Relaxed structures from a DFT study of P on In's site next to Sn on In's site in InP (F-43m)

They can include metastable forms and reference structures, such as a clean host or a free molecule. Learned potentials proposed many of the starting structures, and made any amorphous part.

A periodic cell (In126P129Sn, charge +3), relaxed in r2SCAN:
256
Lattice="-11.8135 11.8135 11.8135 11.8135 -11.8135 11.8135 11.8135 11.8135 -11.8135" pbc="T T T"
In 11.749 8.883 -8.871
In 8.888 11.743 -8.883
P 7.376 7.379 -7.376
P 13.283 7.433 -7.429
P 10.339 10.339 -7.355
P 7.437 13.279 -7.437
In 5.896 5.897 -5.896
In 11.808 5.93 -5.926
In 8.844 8.844 -5.884
In 5.934 11.807 -5.932
P 13.289 4.451 -4.449
P 4.422 7.373 -4.422
P 10.336 7.381 -4.425
P 7.381 10.337 -4.426
P 4.452 13.287 -4.449
In 11.815 2.967 -2.966
In 17.699 2.969 -2.97
In 8.853 5.898 -2.95
In 14.765 5.913 -2.959
In 5.9 8.855 -2.95
In 2.968 11.81 -2.967
In 5.912 14.766 -2.961
In 5.901 2.941 -2.941
In 2.944 5.906 -2.941
In 11.81 8.858 -2.942
In 8.855 11.813 -2.942
P 7.4 1.48 -1.479
P 13.282 1.483 -1.482
P 19.174 1.472 -1.473
P 4.384 4.383 -1.469
P 10.34 4.432 -1.48
P 16.24 4.432 -1.475
P 1.481 7.397 -1.477
P 7.364 7.364 -1.477
P 13.293 7.382 -1.476
P 4.433 10.338 -1.478
P 10.329 10.333 -1.472
P 1.484 13.279 -1.482
P 7.379 13.296 -1.473
P 4.426 16.248 -1.474
P 1.311 1.311 -1.303
In 5.955 0.007 0.007
In 11.814 0.003 0.003
In 8.874 2.959 0.005
In 14.756 2.955 -0.005
In 0.002 5.946 0
In 5.887 5.886 0.005
In 11.815 5.907 -0.004
In 8.847 8.85 -0.005
In 2.959 8.871 0.006
In -0.002 11.809 0.001
In 5.905 11.815 -0.001
In 2.954 14.753 -0.005
In 2.943 2.941 0.074
P 1.311 -1.303 1.312
P 22.331 1.283 1.283
P 7.4 -1.479 1.481
P 13.282 -1.482 1.484
P 19.174 -1.473 1.472
P 4.461 1.477 1.477
P 10.343 1.487 1.487
P 16.231 1.478 1.478
P 7.39 4.435 1.479
P 13.286 4.432 1.478
P 1.475 4.455 1.475
P -1.479 7.396 1.478
P 4.437 7.387 1.481
P 10.334 7.382 1.47
P 1.482 10.342 1.482
P 7.381 10.334 1.473
P -1.482 13.283 1.483
P 4.43 13.29 1.477
P 1.48 16.242 1.47
P -1.477 19.174 1.486
P 4.374 19.245 1.461
In 5.901 -2.941 2.941
In 2.943 0.074 2.942
In 0.071 2.927 2.927
In 17.729 2.939 2.939
In -2.94 5.899 2.939
In 14.781 5.892 2.94
In 11.817 8.858 2.928
In 8.851 11.824 2.934
In 5.897 14.776 2.947
In 2.942 17.728 2.947
In 11.815 -2.966 2.967
In 17.699 -2.97 2.97
In 8.874 0.004 2.959
In 14.756 -0.005 2.955
In 5.932 2.972 2.973
In 11.815 2.969 2.969
In 2.97 5.928 2.971
In 8.866 5.918 2.956
In 0.003 8.871 2.955
In 5.917 8.865 2.962
In -2.966 11.813 2.968
In 2.962 11.814 2.962
In -0.005 14.76 2.952
In -2.976 17.694 2.979
P 4.384 -1.469 4.383
P 10.34 -1.48 4.433
P 16.24 -1.476 4.432
P 7.39 1.479 4.435
P 13.286 1.477 4.432
P -1.468 4.375 4.375
P 4.438 4.437 4.437
P 16.259 4.42 4.42
P -4.418 7.372 4.419
P 1.475 7.386 4.431
P 13.292 7.382 4.415
P -1.477 10.34 4.431
P 4.445 10.337 4.446
P 10.336 10.336 4.409
P 1.479 13.292 4.427
P 7.379 13.292 4.425
P -1.476 16.239 4.435
P 4.421 16.257 4.42
P 13.289 -4.449 4.451
P 1.475 1.474 4.456
P 10.336 4.459 4.459
P 7.4 7.391 4.451
P -4.451 13.288 4.451
In 5.896 -5.896 5.897
In 11.808 -5.927 5.931
In 8.853 -2.95 5.898
In 14.765 -2.959 5.913
In 2.944 -2.941 5.906
In 0.002 0 5.947
In 5.887 0.005 5.886
In 11.815 -0.004 5.907
In -2.94 2.939 5.9
In 14.781 2.94 5.893
In 2.97 2.971 5.928
In 8.866 2.956 5.918
In -5.885 5.89 5.89
In 0.004 5.879 5.88
In 5.912 5.918 5.918
In 11.85 5.918 5.918
In 14.798 8.815 5.875
In -2.944 8.853 5.898
In 2.953 8.864 5.912
In 8.859 8.901 5.902
In -5.925 11.807 5.934
In 0 11.817 5.903
In 5.916 11.825 5.92
In 11.786 11.825 5.865
In -2.959 14.762 5.916
In 2.947 14.776 5.898
P 7.376 -7.376 7.379
P 13.283 -7.429 7.433
P 4.422 -4.422 7.373
P 10.336 -4.425 7.381
P 1.481 -1.477 7.397
P 7.364 -1.477 7.364
P 13.293 -1.476 7.382
P -1.479 1.478 7.396
P 4.437 1.48 7.387
P 10.334 1.47 7.382
P -4.418 4.419 7.372
P 1.475 4.431 7.386
P 13.292 4.415 7.382
P 7.4 4.451 7.391
P -7.362 7.377 7.377
P -1.473 7.362 7.362
P 4.434 7.39 7.39
P 10.359 7.449 7.45
P -4.419 10.338 7.38
P 1.472 10.336 7.38
P 7.415 10.345 7.429
P 13.286 10.329 7.375
P -1.472 13.293 7.381
P 4.422 13.292 7.381
P -4.444 16.232 7.391
In 8.844 -5.884 8.844
In 8.847 -0.005 8.85
In 14.798 5.875 8.815
In -5.87 8.846 8.846
In -0.001 8.847 8.848
In 11.749 -8.871 8.884
In 5.9 -2.95 8.855
In 11.81 -2.943 8.859
In 2.959 0.006 8.872
In 11.817 2.928 8.859
In 0.003 2.955 8.871
In 5.917 2.962 8.866
In -2.944 5.898 8.853
In 2.953 5.912 8.865
In 8.859 5.902 8.901
In 5.893 8.87 8.87
Sn 11.877 8.895 8.895
In -8.87 11.764 8.915
In -2.936 11.812 8.859
In 2.937 11.818 8.856
In 8.857 11.894 8.852
P 10.339 -7.355 10.339
P 7.381 -4.426 10.338
P 4.433 -1.478 10.339
P 10.329 -1.472 10.333
P 1.482 1.482 10.342
P 7.381 1.473 10.334
P -1.477 4.43 10.34
P 4.445 4.446 10.337
P 10.336 4.409 10.336
P -4.419 7.38 10.338
P 1.472 7.38 10.336
P 7.415 7.429 10.345
P 13.286 7.375 10.33
P -7.344 10.339 10.339
P -1.468 10.332 10.332
P 4.412 10.336 10.336
P 10.499 10.496 10.496
In 8.888 -8.883 11.743
In 5.934 -5.933 11.808
In 2.968 -2.967 11.81
In 8.855 -2.943 11.813
In -0.002 0.001 11.809
In 5.905 -0.001 11.815
In 8.851 2.934 11.824
In -2.966 2.967 11.813
In 2.962 2.962 11.814
In -5.925 5.933 11.807
In 0 5.903 11.817
In 5.916 5.92 11.826
In 11.786 5.865 11.825
In -8.87 8.915 11.764
In -2.936 8.859 11.812
In 2.937 8.856 11.818
P -11.781 11.812 11.812
In 5.866 11.812 11.812
In 8.858 8.852 11.894
P 7.437 -7.437 13.279
P 4.452 -4.449 13.287
P 1.484 -1.482 13.279
P 7.379 -1.473 13.296
P -1.482 1.483 13.283
P 4.43 1.477 13.29
P 1.479 4.427 13.293
P 7.379 4.425 13.292
P -4.451 4.451 13.288
P -1.472 7.381 13.293
P 4.422 7.381 13.293
In 5.912 -2.961 14.766
In 2.954 -0.006 14.753
In 5.897 2.947 14.776
In -0.005 2.952 14.76
In -2.959 5.916 14.762
In 2.947 5.898 14.776
P 4.426 -1.475 16.248
P 1.48 1.469 16.242
P -1.476 4.434 16.239
P -4.444 7.391 16.232
P 4.421 4.42 16.257
In 2.942 2.947 17.728
In -2.976 2.979 17.694
P -1.477 1.486 19.174
P 4.374 1.461 19.246

A periodic cell (In126P129Sn, charge +2, net moment 1 μB), relaxed in r2SCAN:
256
Lattice="-11.8135 11.8135 11.8135 11.8135 -11.8135 11.8135 11.8135 11.8135 -11.8135" pbc="T T T"
In 11.762 8.915 -8.896
In 8.919 11.765 -8.905
P 7.382 7.381 -7.379
P 13.274 7.441 -7.437
P 10.343 10.345 -7.358
P 7.444 13.275 -7.441
In 5.9 5.9 -5.901
In 11.811 5.935 -5.933
In 8.851 8.849 -5.892
In 14.757 8.868 -5.909
In 5.941 11.809 -5.939
In 8.869 14.756 -5.912
P 13.289 4.452 -4.45
P 4.457 13.283 -4.451
P 4.424 7.374 -4.425
P 10.336 7.38 -4.427
P 7.384 10.337 -4.428
In 11.818 2.965 -2.967
In 8.853 5.896 -2.953
In 14.773 5.904 -2.957
In 5.902 8.857 -2.954
In 2.968 11.812 -2.968
In 5.906 14.77 -2.958
In 2.943 5.904 -2.945
In 11.812 8.855 -2.944
In 8.855 11.814 -2.944
P 13.288 1.482 -1.483
P 4.405 4.409 -1.47
P 10.341 4.43 -1.481
P 16.255 4.421 -1.479
P 1.479 7.395 -1.479
P 7.375 7.374 -1.48
P 13.298 7.378 -1.477
P 4.434 10.34 -1.479
P 10.332 10.333 -1.474
P 1.484 13.281 -1.482
P 7.378 13.299 -1.474
P 4.418 16.253 -1.477
P 1.363 1.381 -1.239
In 5.939 0.01 0.011
In 14.769 2.949 -0.006
In 8.871 2.954 -0.003
In 0.006 5.941 0.007
In 5.899 5.9 0.001
In 11.819 5.903 -0.005
In 2.956 8.871 0.001
In 8.853 8.854 -0.004
In 5.905 11.817 -0.001
In 11.809 11.812 -0.001
In 2.951 14.759 -0.004
P 0.077 0.097 0.098
In 2.971 2.977 0.083
P 1.363 -1.24 1.382
P -1.247 1.386 1.387
P 4.352 19.258 1.45
P 13.288 -1.484 1.483
P 4.471 1.491 1.492
P 10.339 1.473 1.474
P 16.247 1.471 1.471
P 7.392 4.434 1.471
P 13.294 4.426 1.473
P 1.489 4.476 1.494
P -1.48 7.395 1.48
P 4.438 7.393 1.474
P 10.34 7.382 1.468
P 1.475 10.34 1.476
P 7.385 10.339 1.472
P -1.483 13.284 1.487
P 4.429 13.294 1.477
P 1.475 16.247 1.467
In 14.769 -0.007 2.95
In 11.82 2.947 2.947
In 17.736 2.938 2.938
In -2.945 5.901 2.943
In 8.869 5.91 2.944
In 14.785 5.892 2.938
In 11.818 8.858 2.934
In 8.853 11.825 2.941
In 5.899 14.779 2.949
In 2.937 17.734 2.945
In 11.818 -2.967 2.966
In 8.871 -0.003 2.955
In 2.972 0.083 2.978
In 0.077 2.984 2.984
In 5.94 2.976 2.977
In 2.976 5.943 2.978
In -0.002 8.872 2.957
In 5.913 8.869 2.953
In -2.969 11.815 2.971
In 2.951 11.817 2.951
In -0.004 14.765 2.953
In -2.961 17.712 2.965
P 4.405 -1.471 4.409
P 10.341 -1.482 4.431
P 16.255 -1.48 4.422
P 7.392 1.47 4.435
P 13.294 1.472 4.426
P -1.473 4.416 4.417
P 4.437 4.437 4.438
P 10.334 4.424 4.424
P 16.261 4.417 4.418
P -4.423 7.375 4.423
P 1.471 7.394 4.437
P 7.388 7.377 4.428
P 13.296 7.376 4.412
P -1.479 10.342 4.435
P 4.427 10.337 4.427
P 10.335 10.334 4.413
P 1.479 13.296 4.428
P 7.381 13.297 4.427
P -1.478 16.243 4.432
P 4.419 16.26 4.419
P 13.289 -4.451 4.453
P 1.489 1.493 4.477
P -4.457 13.284 4.459
In 5.9 -5.901 5.901
In 11.811 -5.933 5.935
In 8.853 -2.954 5.897
In 14.773 -2.958 5.905
In 0.006 0.006 5.941
In 5.899 0.001 5.9
In 11.819 -0.006 5.904
In 8.869 2.944 5.91
In 14.785 2.937 5.893
In 2.976 2.977 5.943
In -5.893 5.894 5.894
In 0.002 5.904 5.905
In 5.909 5.914 5.915
In 11.849 5.872 5.873
In 14.779 8.826 5.892
In -2.951 8.858 5.903
In 2.95 8.869 5.911
In 8.844 8.879 5.881
In -5.941 11.809 5.943
In 0.002 11.819 5.906
In 5.895 11.823 5.895
In 11.785 11.82 5.884
In -2.96 14.765 5.913
In 2.952 14.777 5.903
P 7.382 -7.38 7.381
P 13.274 -7.438 7.442
P 4.424 -4.425 7.374
P 10.336 -4.428 7.38
P 1.479 -1.48 7.396
P 7.375 -1.481 7.375
P 13.298 -1.478 7.378
P -1.48 1.479 7.396
P 4.438 1.474 7.394
P 10.34 1.468 7.383
P -4.423 4.422 7.376
P 1.471 4.436 7.395
P 7.388 4.427 7.378
P 13.296 4.412 7.377
P -7.371 7.379 7.38
P -1.479 7.38 7.38
P 4.421 7.381 7.382
P 10.333 7.357 7.358
P -4.429 10.339 7.385
P 1.475 10.342 7.385
P 7.367 10.324 7.372
P 13.257 10.309 7.395
P -1.474 13.294 7.382
P 4.431 13.296 7.383
P 10.33 13.282 7.385
P -4.448 16.23 7.391
In 8.851 -5.892 8.85
In 14.779 5.892 8.827
Sn 11.772 8.83 8.831
In 8.853 11.788 8.825
In 11.762 -8.897 8.916
In 5.902 -2.954 8.857
In 11.812 -2.945 8.855
In 2.956 0 8.872
In 8.853 -0.005 8.855
In 11.818 2.934 8.858
In -0.002 2.956 8.872
In 5.913 2.953 8.869
In -2.951 5.902 8.858
In 2.95 5.91 8.87
In 8.844 5.88 8.88
In -5.888 8.852 8.853
In 0.003 8.856 8.857
In 5.887 8.855 8.856
In -8.919 11.771 8.949
In -2.942 11.813 8.859
In 2.951 11.818 8.859
In -5.924 14.751 8.87
In 5.917 14.761 8.858
P 10.343 -7.358 10.346
P 7.384 -4.429 10.338
P 4.434 -1.48 10.341
P 10.332 -1.475 10.334
P 1.475 1.475 10.341
P 7.385 1.472 10.34
P -1.479 4.434 10.343
P 4.427 4.426 10.337
P 10.335 4.412 10.335
P -4.429 7.384 10.34
P 1.475 7.385 10.343
P 7.367 7.371 10.324
P 13.257 7.395 10.31
P -7.362 10.344 10.344
P -1.472 10.334 10.335
P 4.426 10.336 10.336
P 10.375 10.317 10.318
P -4.423 13.291 10.332
P 7.407 13.258 10.33
In 8.919 -8.906 11.766
In 5.941 -5.939 11.809
In 2.968 -2.969 11.812
In 8.855 -2.944 11.815
In 5.905 -0.002 11.818
In 11.809 -0.001 11.813
In 8.853 2.94 11.826
In -2.969 2.971 11.816
In 2.951 2.95 11.818
In -5.941 5.942 11.81
In 0.002 5.905 11.82
In 5.895 5.894 11.824
In 11.785 5.884 11.821
In 8.854 8.824 11.789
In -8.919 8.948 11.772
In -2.942 8.858 11.813
In 2.951 8.858 11.819
In 0.006 11.811 11.811
In 5.901 11.808 11.809
P 7.444 -7.442 13.276
P 4.457 -4.451 13.284
P 1.484 -1.483 13.281
P 7.378 -1.475 13.299
P -1.483 1.486 13.285
P 4.429 1.476 13.294
P 1.479 4.428 13.296
P 7.381 4.426 13.298
P -4.457 4.458 13.285
P -1.474 7.381 13.295
P 4.431 7.382 13.296
P 10.33 7.385 13.282
P -4.423 10.332 13.292
P 7.407 10.329 13.259
In 5.906 -2.959 14.771
In 2.951 -0.005 14.76
In 5.899 2.948 14.779
In -0.004 2.952 14.766
In -2.96 5.912 14.765
In 2.952 5.902 14.777
In -5.924 8.869 14.751
In 5.917 8.857 14.762
P 1.475 1.466 16.247
P -1.478 4.431 16.244
P -4.448 7.39 16.23
P 4.418 -1.478 16.254
P 4.419 4.418 16.261
In 2.937 2.944 17.735
In -2.961 2.964 17.713
P 4.351 1.449 19.259

A periodic cell (In126P129Sn, charge +1), relaxed in r2SCAN:
256
Lattice="-11.8135 11.8135 11.8135 11.8135 -11.8135 11.8135 11.8135 11.8135 -11.8135" pbc="T T T"
P 7.388 7.396 -7.375
P 10.34 10.34 -7.393
In 5.923 5.917 -5.889
In 11.819 5.911 -5.903
In 8.89 8.852 -5.912
In 14.77 8.854 -5.909
In 5.909 11.843 -5.91
In 8.832 14.786 -5.925
P 7.4 4.482 -4.372
P 4.503 7.41 -4.369
P 10.367 7.414 -4.416
P 16.244 7.379 -4.433
P 7.434 10.38 -4.41
In 17.71 2.962 -2.953
In 14.747 5.926 -2.955
In 5.909 14.771 -2.983
In 2.96 17.713 -2.954
In 5.913 2.954 -2.95
In 2.965 5.918 -2.948
In 8.924 5.953 -2.911
In 5.97 8.914 -2.878
In 11.763 8.974 -2.927
Sn 8.967 11.788 -2.928
P 13.29 1.477 -1.475
P 19.189 1.483 -1.478
P 4.419 4.416 -1.48
P 10.332 4.406 -1.471
P 16.226 4.445 -1.479
P 13.259 7.436 -1.505
P 4.407 10.331 -1.471
P 1.476 13.29 -1.474
P 7.434 13.271 -1.52
P 4.447 16.227 -1.478
P 1.484 19.188 -1.475
P 10.175 10.245 -1.385
P 7.468 7.452 -1.299
In 11.767 5.961 -0.064
In 5.97 11.738 -0.054
In 11.763 11.787 -0.114
In 17.708 0.014 0
In 2.944 2.943 0.004
In 8.846 2.933 0.014
In 14.734 2.986 -0.001
In 5.877 5.872 0.025
In 2.933 8.842 0.019
In 14.759 8.865 -0.004
In 2.987 14.732 0
In 0.015 17.705 0.003
P 8.095 8.088 0.773
P 10.166 7.459 1.402
P 7.468 10.159 1.408
P 13.259 10.365 1.425
P 4.503 13.23 1.45
P 7.383 -1.478 1.478
P 13.297 -1.478 1.486
P 19.191 -1.471 1.47
P 4.424 1.469 1.478
P 10.34 1.469 1.478
P 16.22 1.496 1.471
P 22.147 1.477 1.471
P 1.469 4.427 1.475
P 7.375 4.405 1.49
P 13.23 4.487 1.46
P -1.478 7.383 1.477
P 4.409 7.371 1.489
P 1.472 10.341 1.478
P -1.478 13.294 1.482
P 1.501 16.219 1.472
P 7.388 16.235 1.464
P -1.471 19.189 1.473
P 1.476 22.148 1.474
In 20.673 0 2.941
In -0.007 2.952 2.948
In 11.809 2.957 2.946
In 17.704 2.967 2.941
In 14.748 5.923 2.937
In 11.767 8.925 2.9
In 2.965 11.809 2.943
In 8.924 11.771 2.907
In 5.923 14.749 2.944
In 0.006 20.665 2.947
In 11.828 -2.956 2.969
In 17.725 -2.949 2.951
In 2.95 -0.007 2.956
In 8.863 -0.007 2.956
In 14.773 0.001 2.961
In 5.897 2.934 2.965
In 2.935 5.896 2.964
In 8.841 5.873 2.987
In 5.877 8.836 2.989
In -0.006 8.863 2.955
In -2.958 11.826 2.964
In 0.002 14.768 2.956
In -2.949 17.724 2.958
In 2.961 17.71 2.95
P 4.43 -1.48 4.43
P 10.339 -1.482 4.433
P 16.26 -1.476 4.446
P 1.474 1.484 4.428
P 7.387 1.468 4.434
P 13.288 1.481 4.424
P 19.192 1.484 4.414
P -1.478 4.429 4.431
P 4.428 4.428 4.433
P 10.343 4.415 4.445
P 16.225 4.443 4.418
P 1.469 7.386 4.434
P 13.23 7.4 4.373
P -1.48 10.341 4.431
P 4.419 10.341 4.444
P 7.4 13.233 4.378
P 1.488 13.289 4.419
P -1.475 16.249 4.438
P 4.442 16.226 4.418
P 1.482 19.191 4.426
P 13.314 -4.426 4.455
P 7.375 7.371 4.455
P 10.332 10.331 4.455
P -4.429 13.309 4.451
In 8.858 -2.959 5.906
In 14.8 -2.953 5.942
In 0.021 -0.016 5.891
In 5.91 -0.007 5.907
In 11.813 0.001 5.903
In 8.856 2.943 5.918
In 2.957 2.951 5.909
In 14.757 2.963 5.897
In -0.007 5.913 5.909
In 5.897 5.895 5.927
In 11.809 5.915 5.903
In 17.704 5.92 5.893
In 8.846 8.846 5.927
In -2.958 8.864 5.904
In 2.944 8.856 5.917
In 14.734 8.861 5.874
In 0.004 11.816 5.899
In 5.913 11.81 5.907
In 8.859 14.739 5.88
In -2.954 14.794 5.935
In 2.958 14.765 5.903
In 5.907 17.711 5.902
P 13.302 -7.373 7.385
P 10.335 -4.435 7.38
P 1.49 -1.468 7.378
P 7.384 -1.482 7.385
P 13.29 -1.48 7.384
P -1.474 1.489 7.371
P 4.442 1.482 7.379
P 10.341 1.471 7.389
P 16.234 1.48 7.38
P -4.435 4.447 7.376
P 1.474 4.433 7.376
P 7.387 4.426 7.393
P 13.288 4.436 7.38
P -1.48 7.39 7.383
P 4.424 7.383 7.392
P 10.34 7.382 7.391
P 16.22 7.389 7.364
P -4.438 10.338 7.377
P 1.473 10.342 7.387
P 7.382 10.339 7.392
P -7.379 13.295 7.383
P -1.477 13.289 7.381
P 4.435 13.29 7.379
P 1.478 16.242 7.382
P 7.385 16.223 7.365
In 8.855 -5.917 8.848
In -5.919 8.861 8.846
In 11.818 -8.852 8.858
In 5.905 -2.955 8.86
In 11.805 -2.955 8.859
In 2.967 0.01 8.851
In 8.857 -0.003 8.863
In 14.752 0.005 8.855
In 0.021 2.969 8.876
In 5.91 2.953 8.868
In 11.813 2.957 8.86
In -2.954 5.919 8.86
In 2.95 5.905 8.867
In 8.863 5.905 8.867
In 0 8.863 8.863
In 5.904 8.86 8.867
In 11.818 8.858 8.866
In -8.856 11.814 8.858
In -2.954 11.808 8.856
In 2.957 11.816 8.86
In 8.86 11.817 8.866
In 0.006 14.757 8.852
P 10.333 -7.384 10.333
P 7.384 -4.435 10.331
P 13.285 -4.431 10.333
P 4.429 -1.475 10.335
P 10.333 -1.479 10.339
P 1.49 1.482 10.328
P 7.384 1.476 10.342
P -1.474 4.44 10.334
P 4.43 4.431 10.34
P 10.339 4.427 10.342
P -4.436 7.39 10.331
P 1.476 7.386 10.34
P 7.383 7.383 10.339
P -7.386 10.334 10.335
P -1.477 10.336 10.339
P 4.428 10.339 10.34
P 10.337 10.335 10.338
P -4.432 13.282 10.335
In 8.856 -8.858 11.81
In 5.901 -5.901 11.808
In 11.807 -5.908 11.811
In 8.855 -2.955 11.816
In 5.905 0 11.815
In 11.805 0.001 11.815
In -2.924 2.958 11.822
In 2.956 2.956 11.819
In 8.858 2.955 11.819
In -5.902 5.909 11.809
In 0.006 5.914 11.822
In 5.907 5.908 11.817
In -8.858 8.856 11.814
In -2.952 8.86 11.816
In 2.955 8.86 11.817
In 8.861 8.858 11.814
In -5.91 11.807 11.814
In 0.005 11.808 11.816
In 11.813 11.811 11.811
P 7.379 -7.378 13.286
P 4.424 -4.423 13.283
P 7.384 -1.47 13.295
P -1.447 1.463 13.26
P 4.431 1.48 13.295
P 1.482 4.434 13.297
P 7.383 4.434 13.297
P -7.381 7.378 13.289
P -1.471 7.387 13.298
P 4.433 7.385 13.295
In 2.934 0.001 14.748
In 8.855 -5.905 14.765
In 5.901 -2.948 14.762
In 0.005 2.95 14.763
In 5.907 2.958 14.776
In -2.949 5.903 14.764
In 2.961 5.91 14.778
In -5.906 8.857 14.766
P 7.379 -4.425 16.239
P 4.413 -1.474 16.229
P 1.478 1.478 16.245
P -1.475 4.423 16.238
P -4.431 7.377 16.24
P 4.442 4.442 16.261
In 0.006 0.008 17.73
In 5.897 0 17.712
In 2.958 2.957 17.722
In 0.002 5.904 17.72
P 1.476 -1.479 19.197
P -1.477 1.479 19.198
P 1.473 1.473 22.145
